Computed values

compound & symmetry & case & method & remark & top zone-centre optical mode [cm⁻¹] \\
\hline
Lu3O4Br & P4/mmm & - & MACE-MPA-0 (machine-learned potential) & without LO-TO splitting & 536 \\
vanadium tantalum phosphide VTaP$_2$ & Pmc2$_1$, no. 26 & - & PET-MAD-S 1.6 (machine-learned potential) & without LO-TO splitting & 404 \\
Ru-Cu-Zn-Cd compound Ru$_2$Cu$_2$Zn$_3$Cd & Fmmm, no. 69 & +1% biaxial strain in the (001) plane & DFT-PBEsol & without LO-TO splitting & 285 \\
Ba-Sr-Zn compound BaSr$_2$Zn & P4/mmm, no. 123 & - & DFT-HSE06 & without LO-TO splitting & 99 \\
Na$_2$La$_4$Ta$_2$S$_{11}$O & P1, no. 1 & - & DFT-PBEsol & without LO-TO splitting & 632 \\
SrLu2Se4 & Fd-3m & - & MACE-MPA-0 (machine-learned potential) & without LO-TO splitting & 192 \\
Li$_2$ClBr & P$\bar{4}$m2, no. 115 & at 1 GPa & DFT-PBEsol & without LO-TO splitting & 397 \\
kesterite Li$_2$CuPS$_4$ & - & - & DFT-PBEsol & without LO-TO splitting & 506 \\